Calculated properties

Crystal  Symmetry  System  Theory  Remark  Result
hydroxylated monoclinic HfO2(-111) slab carrying 2.3 bridging and 2.3 terminal OH groups per square nanometer  -  loss peak (mostly the O-H stretch of hydrogen-bonded OH bonded to two Hf) in the infrared difference spectrum (after less before, reacting groups only, field normal to the surface, 20 cm-1 line width) of the step O-H* + AlMe3 → O-AlMe2* + CH4, 1.3 nm² per periodic cell  r2SCAN+rVV10  such values missed their lab check in r2SCAN+rVV10; the product may have lower forms  harmonic wavenumber 3112 cm-1
beta-Ga2O3  C2/m  Tc on Ga's site, charge +2, spin 1, on the Ga site with 6 O at a mean 2.00 Å, about C1 symmetry, nucleus: Ga with 4 O at 1.81 to 1.91 Å, 3.41 Å from the atom with the most spin  r2SCAN on HSE06 geometries  the isotropic part lacks core polarization; in a test radical the isotropic part was over 25% off the all-electron value  isotropic ⁶⁹Ga hyperfine coupling a 17.7 MHz; axial ⁶⁹Ga hyperfine coupling b (A∥ = a + 2b) 1.81 MHz
hydroxylated alpha-phase Al2O3 (0001) with 15.3 × 10¹⁴ bridging OH groups per cm²  -  adsorbed product of the step O-AlMe(OiPr)* + H2O → O-Al(OH)(OiPr)* + CH4 (earlier: AlMe2(OiPr) monomer binds at O-H and loses Me as CH4), at a coverage of 0.73/nm²  r2SCAN on r2SCAN+rVV10 geometries  the product may have lower forms  shift of the vacuum level by the adsorbate (relative to the adsorbate-free surface) 0.51 eV
hafnium silicate  I41/amd  potassium replacing silicon (K_Si)  DD-RSH-CAM  -  transition level above valence band (0/-1) 3.51 eV; transition level below conduction band (0/-1) 5.38 eV; transition level above valence band (-1/-3) 4.38 eV; transition level below conduction band (-1/-3) 4.51 eV
initially bare Si0.5Ge0.5(100), with buckled dimers (p(2×2)), after adsorbing 3.3 O per nm²  -  reaction H2O(g) → O(surface) + H2(g), 1.23 nm² cell  rev-vdW-DF2//r2SCAN+rVV10  r2SCAN+rVV10 missed its lab check on metals; a rebuilt layer, which a real surface needn't reach; one random arrangement of the alloy  mean reaction energy (from zero up to this coverage) -1.36 eV
NiF2(110)  -  reaction NiI* + F* → Ni vacancy + NiFI(g) at a top Ni atom (originally bonded to 5 F), 1.20 nm² cell  r2SCAN+rVV10  not checked against measurements  desorption energy of the etch product 5.27 eV
Al on Zr's site near the interface of amorphous ZrO2 on amorphous Al2O3  -  0.7 Å into the amorphous ZrO2 from interface 1, at a site bonded to 7 O, Fermi level at the VBM of amorphous ZrO2, against fcc Al and hcp Zr  HSE  one site in one model; not converged with the cell's size; a hybrid's energy for a metal is a doubtful reference; not checked against measurements  formation energy (charge 0) 3.78 eV
clean (101)-oriented anatase-type TiO2 surface  -  C atom (bonded to H and 2 C) of intact adsorbed pyrrole, at a coverage of 0.86/nm²  r2SCAN ΔSCF on r2SCAN+rVV10 geometries  -  core-level C 1s binding energy (from the vacuum level of the adsorbate-free surface, calibrated to one measured line) 289.47 eV